DFT results

formula  symmetry  theory  volume [Å³ per atom]
ScFeCoSi2  I-4m2  r²SCAN  13.6
Ca7F12  No. 2  r²SCAN+rVV10  14.8